DFT results

We ran r2SCAN+rVV10 on Ca₂P₂S₆ [R3̄] and found that its 11 component of the elastic stiffness tensor in Voigt notation is 76.2 GPa, its 12 component of the elastic stiffness tensor in Voigt notation is 25.0 GPa, its 13 component of the elastic stiffness tensor in Voigt notation is 8.0 GPa, its 33 component of the elastic stiffness tensor in Voigt notation is 25.5 GPa, its 44 component of the elastic stiffness tensor in Voigt notation is 8.3 GPa and its 14 component of the elastic stiffness tensor in Voigt notation is -0.1 GPa.

When Ba₃Pd₂As₂ [Immm] is calculated with r2SCAN+rVV10, the bare conduction-electron plasma energy E_p is 1.87 eV, the smallest eigenvalue of the unscreened plasma frequency tensor is 0.71 eV, the lowest plasmon energy is 9.55 eV, the solar absorptivity of the opaque material is 62 %, the visible light transmission (VLT) through a 10 nm film is 36 % and the hyperbolic bandwidth is 0.27 eV.

When Y₄NbN₅ [I4] is calculated with r²SCAN, the reflectivity for light of wavelength 450 nm is 20 %, the reflectivity for light of wavelength 550 nm is 12 %, the reflectivity for light of wavelength 633 nm is 14 % and the reflectivity for light of wavelength 650 nm is 15 %.

When Gd₂CF₂ [P3̄m1] is calculated with r²SCAN, the maximum sphere-projected spin moment is 6.92 μB.